Computed values

Task: estimate the r²SCAN+rVV10 result for Ru_{V} in kagome-staircase nickel orthovanadate (sublattice concentration 1/4).
Answer: theoretical energy separation between the highest filled and lowest empty states 0.125 eV

Task: estimate the r2SCAN result for the (001) surface of GaTaO4 (C2/m) (12.8 Å film).
Answer: surface energy per unit area 0.57 J m⁻²

Task: estimate the PBEsol result for a (0001) slab of rhombohedral Cr3Fe (R-3m) (4.0-Å-thick slab).
Answer: net spin moment 0.50 μB per atom

Q: What does GAM give for P_{S} (site 3 of 3) in monoclinic Sc8Se3S4 (C2/m) (sublattice concentration 1/8) (remark: doubtful: it includes the strain energy of another functional's geometry)?
A: The substitution energy E_sub is 0.49 eV.

Task: estimate the PBEsol result for rhombohedral SrNiAl2 (R3m).
Answer: K0 59 GPa

Task: estimate the HSE06 result for a (110) slab of tetragonal Ta2Ru (P4/mmm) (4.5-Å-thick slab) (remark: doubtful: it includes the strain energy of another functional's geometry).
Answer: surface energy per unit area 2.67 J m⁻²

Task: estimate the r2SCAN result for Cr_{Nb} in tetragonal ZrNbV2Ge2 (P4mm) (sublattice concentration 1/4).
Answer: N(E) within ~0.4 eV of EF 0.502 states/eV per atom, spin polarization near the Fermi level 8.12 %, total magnetic moment per cell 2.655 Bohr magnetons and maximum site-projected spin moment 3.354 Bohr magnetons

Q: What does HSE06 give for the (110) surface of Ni3Cu (P4/mmm) (3.5 Å film) (remark: doubtful: it includes the strain energy of another functional's geometry)?
A: The surface energy per unit area is 1.34 J m⁻².

Q: What does r2SCAN give for Va_{Pd} (q = 0) (next to 4 Hf and 8 Pd) in tetragonal HfFePd6 (P4/mmm) (supercell of 32 atoms)?
A: The N(E) within ~0.4 eV of EF is 0.480 states/eV per atom, the spin polarization near the Fermi level is -20.78 %, the total magnetic moment per cell is 17.45 Bohr magnetons and the maximum site-projected spin moment is 3.666 Bohr magnetons.

Q: What does HSE06 give for Sb_{Bi} in rhombohedral CsLiTlBi (R3m) (sublattice concentration 1/8)?
A: The theoretical widest band gap in the vicinity of the Fermi level is 0.706 eV and the theoretical energy separation between the highest filled and lowest empty states is 0.706 eV.

Task: estimate the HSEsol result for a (001) slab of orthorhombic Sr2Rh3Sb4 (Fmmm) (6.6-Å-thick slab).
Answer: N(E) within ~0.2 eV of EF 0.523 states/eV per atom

Task: estimate the PBEsol result for a (001) surface slab of LaRuSn (approximately 10 Å thick, indexed in the ordered unit cell, with Y on the outermost La sites).
Answer: workfunction 3.32 eV